[r2SCAN+SOC] TaMo5 in P-3m1, (11-20) surface, 8.9 Å film (remark: doubtful): mean density of states in a window of roughly ±0.2 eV centred on EF = 0.686 states/eV per atom
[DFT (LDA)] CrAl4 (001) in I4/m, no. 87, t_film = 10.3 Å (remark: doubtful): mean density of states in a window of roughly ±0.2 eV centred on EF = 0.601 states/eV per atom, spin polarisation of the electronic states near the Fermi level = 2.12 %, maximum local spin moment = 2.417 Bohr magnetons
[DFT-r2SCAN] ScNiSn (10-10) in P-62m, no. 189, t_film = 6.2 Å: mean density of states in a window of roughly ±0.2 eV centred on EF = 0.651 states/eV per atom
[DFT-r2SCAN] TaV2Co5 (100) in I4/mmm, no. 139, t_film = 5.4 Å (remark: doubtful): mean density of states in a window of roughly ±0.2 eV centred on EF = 1.020 states/eV per atom, spin polarisation of the electronic states near the Fermi level = 0.00 %, maximum local spin moment = 1.667 Bohr magnetons
[DFT-r2SCAN] Co3Ga (100) in I4/mmm, no. 139, t_film = 3.6 Å: mean density of states in a window of roughly ±0.2 eV centred on EF = 0.875 states/eV per atom, spin polarisation of the electronic states near the Fermi level = -53.54 %, maximum local spin moment = 1.915 Bohr magnetons
[vdW-DF2] Rh2InSn, slab cut parallel to the (100) plane, film thickness ~9 Å, {110}-oriented with respect to the parent cubic axes: mean density of states in a window of roughly ±0.2 eV centred on EF = 0.545 states/eV per atom
[SOGGA] ZrAuGa, slab cut parallel to the (11-20) plane, approximately 9 Å thick, with Ag on the outermost Au sites: mean density of states in a window of roughly ±0.2 eV centred on EF = 0.944 states/eV per atom
[DFT-PBEsol] TiAl3N4 in I4/mmm, (100) surface, 10.3 Å film: mean density of states in a window of roughly ±0.2 eV centred on EF = 0.325 states/eV per atom
[DFT-r2SCAN] BaAu3Si in I4mm, no. 107: mean density of states in a window of roughly ±0.2 eV centred on EF = 0.418 states/eV per atom
[DFT-r2SCAN] MoFe2Pt3 (101) in P4/mmm, no. 123, t_film = 10.5 Å: mean density of states in a window of roughly ±0.2 eV centred on EF = 0.700 states/eV per atom, spin polarisation of the electronic states near the Fermi level = -36.25 %, maximum local spin moment = 3.353 Bohr magnetons
[DFT-r2SCAN] Mo2CSi in P-6m2, no. 187: mean density of states in a window of roughly ±0.2 eV centred on EF = 0.369 states/eV per atom, mean carrier speed at the Fermi energy = 4.361 10⁵ m/s
[vdW-DF2] SrRh2Zn (11-20) in R-3m, no. 166, t_film = 10.9 Å: mean density of states in a window of roughly ±0.2 eV centred on EF = 0.947 states/eV per atom
[DFT-HSE06] TaRuCo2 in I4/mmm, no. 139: mean density of states in a window of roughly ±0.2 eV centred on EF = 0.473 states/eV per atom, mean carrier speed at the Fermi energy = 4.956 10⁵ m/s
[vdW-DF3-opt1] Ca2GaSi in Amm2, (010) surface, 8.8 Å film: mean density of states in a window of roughly ±0.2 eV centred on EF = 0.484 states/eV per atom
[DFT-r2SCAN] Au2AgAl in P4/mmm, (110) surface, 8.7 Å film (remark: doubtful): mean density of states in a window of roughly ±0.2 eV centred on EF = 0.322 states/eV per atom
[DFT-r2SCAN] Co4AgSe8 (001) in F-43m, no. 216, t_film = 14.9 Å: mean density of states in a window of roughly ±0.2 eV centred on EF = 0.483 states/eV per atom
[DFT (LDA)] Ti2C (100) in Pnma, no. 62, t_film = 14.9 Å: mean density of states in a window of roughly ±0.2 eV centred on EF = 0.811 states/eV per atom
[DFT-r2SCAN] PdGa3Sn (010) in P2_1/m, no. 11, t_film = 5.8 Å (remark: doubtful): mean density of states in a window of roughly ±0.2 eV centred on EF = 0.370 states/eV per atom
[optB88-vdW] Zr2IrZn in P21/m: mean density of states in a window of roughly ±0.2 eV centred on EF = 0.511 states/eV per atom
[DFT (LDA)] Y4Ag2InGa in R-3m, (11-20) surface, 12.8 Å film: mean density of states in a window of roughly ±0.2 eV centred on EF = 0.854 states/eV per atom
[DFT-PBEsol] V2RhC in P63/mmc: mean density of states in a window of roughly ±0.2 eV centred on EF = 0.778 states/eV per atom, G_VRH = 116.9 GPa, Young's modulus (Voigt–Reuss–Hill average) = 305.5 GPa, elastic stiffness c11 = 440.8 GPa, elastic stiffness c12 = 173.3 GPa, elastic stiffness c13 = 163.9 GPa
[SOGGA] Nb4Mo3Cr (110) in P4/mmm, no. 123, t_film = 11.2 Å: mean density of states in a window of roughly ±0.2 eV centred on EF = 0.915 states/eV per atom
[r2SCAN+rVV10] NbNi2Sn in Fm-3m, (110) surface, 6.5 Å film: mean density of states in a window of roughly ±0.2 eV centred on EF = 0.907 states/eV per atom
[DFT-r2SCAN] TiRuRhZn, slab cut parallel to the (110) plane, approximately 8 Å thick, with Ni on the outermost Rh sites (remark: doubtful): mean density of states in a window of roughly ±0.2 eV centred on EF = 0.611 states/eV per atom
[r2SCAN+SOC] Zn2InSb2 (11-20) in P-3m1, no. 164, t_film = 4.3 Å: mean density of states in a window of roughly ±0.2 eV centred on EF = 0.349 states/eV per atom
[DFT-PBEsol] NiCu4, slab cut parallel to the (110) plane, film thickness ~8 Å, {210}-oriented with respect to the parent cubic axes: mean density of states in a window of roughly ±0.2 eV centred on EF = 0.500 states/eV per atom
[DFT-r2SCAN] Sc4RhGa3 (110) in P4/mmm, no. 123, t_film = 7.0 Å: mean density of states in a window of roughly ±0.2 eV centred on EF = 0.869 states/eV per atom
[DFT (LDA)] NbW2Mo2S10 in Cm, no. 8, nanosheet, 1L nanosheet: mean density of states in a window of roughly ±0.2 eV centred on EF = 0.259 states/eV per atom
[DFT-PBEsol] ZrGa2 in Cmmm, no. 65: mean density of states in a window of roughly ±0.2 eV centred on EF = 0.338 states/eV per atom
[mBEEF] Mg2Pd3Sb in P-3m1, no. 164: mean density of states in a window of roughly ±0.2 eV centred on EF = 0.347 states/eV per atom
[DFT-HSE06] Ru3CuAl6 (010) in Amm2, no. 38, t_film = 4.3 Å (remark: doubtful): mean density of states in a window of roughly ±0.2 eV centred on EF = 0.339 states/eV per atom
[DFT-HSE06] Sc3PtZn3Si2 in P-62m, (10-10) surface, 5.6 Å film: mean density of states in a window of roughly ±0.2 eV centred on EF = 0.219 states/eV per atom